DFT results

Formula & Space group & Case & Functional & Result \\
\hline
MoRh$_2$Zn & Pmmm & - & r2SCAN meta-GGA & DOS near E$_F$ (about ±0.2 eV) 0.639 states/eV per atom; mean Fermi speed 4.899 10⁵ m/s; intraband plasma frequency ω$_p$ (isotropic average) 5.936 eV; orientation-averaged ρλ product 8.135 10⁻¹⁶ Ω m² \\
BaLaNi2Bi2 & P-3m1 & - & revTPSS & DOS near E$_F$ (about ±0.2 eV) 0.769 states/eV per atom \\
AuIn2 & Fm-3m & +1% biaxial strain in the (110) plane & HSE06 hybrid DFT & DOS near E$_F$ (about ±0.2 eV) 0.308 states/eV per atom; mean Fermi speed 13.71 10⁵ m/s; total energy per atom referenced to zero strain 0.984 meV/atom; ⟨σ$_∥$⟩ (tension positive) 0.634 GPa \\
AgSb$_3$ & P4/mmm & - & DFT (PBEsol) & DOS near E$_F$ (about ±0.2 eV) 0.470 states/eV per atom; mean Fermi speed 9.443 10⁵ m/s; intraband plasma frequency ω$_p$ (isotropic average) 8.061 eV; in-plane Drude plasma frequency 8.928 eV; ħω_p,c 5.959 eV; orientation-averaged ρλ product 8.967 10⁻¹⁶ Ω m² \\
Hf$_3$Se$_5$Te & P3m1 & - & r²SCAN+rVV10 & DOS near E$_F$ (about ±0.2 eV) 0.135 states/eV per atom \\
PdGeTe & F$\bar{4}$3m & - & AM05 & DOS near E$_F$ (about ±0.2 eV) 0.204 states/eV per atom; mean Fermi speed 5.457 10⁵ m/s; Voigt–Reuss–Hill shear modulus 20.68 GPa; E$_{VRH}$ 57.59 GPa; C11 126.9 GPa; C12 69.96 GPa \\
Ge$_3$Pb$_6$C & R3m & - & BEEF-vdW & DOS near E$_F$ (about ±0.2 eV) 0.258 states/eV per atom \\
Y$_3$PSe$_2$ & P$\bar{3}$m1 & - & r2SCAN meta-GGA & DOS near E$_F$ (about ±0.2 eV) 0.399 states/eV per atom; intraband plasma frequency ω$_p$ (isotropic average) 5.169 eV; in-plane Drude plasma frequency 5.177 eV; ħω_p,c 5.154 eV; orientation-averaged ρλ product 15.02 10⁻¹⁶ Ω m²; (ρλ)_ab 15.11 10⁻¹⁶ Ω m² \\
RuCo2Ag & P3m1 & at 9 GPa & r2SCAN meta-GGA & DOS near E$_F$ (about ±0.2 eV) 0.738 states/eV per atom; mean Fermi speed 3.667 10⁵ m/s; spin polarization ratio near the Fermi energy -24.09 %; maximum local spin moment 1.952 Bohr magnetons \\
ZnHf$_4$InC$_2$ & P$\bar{6}$m2 & at the lattice parameters of MgHf$_4$InC$_2$ & HSE06 hybrid DFT & DOS near E$_F$ (about ±0.2 eV) 0.339 states/eV per atom \\
IrZn$_2$ & Fm$\bar{3}$m & - & AM05+SOC & DOS near E$_F$ (about ±0.2 eV) 0.451 states/eV per atom; mean Fermi speed 5.092 10⁵ m/s \\
Au$_2$GeSb & R3m & - & r2SCAN meta-GGA & DOS near E$_F$ (about ±0.2 eV) 0.430 states/eV per atom; mean Fermi speed 9.200 10⁵ m/s; intraband plasma frequency ω$_p$ (isotropic average) 7.087 eV; in-plane Drude plasma frequency 6.970 eV; ħω_p,c 7.317 eV; orientation-averaged ρλ product 10.15 10⁻¹⁶ Ω m² \\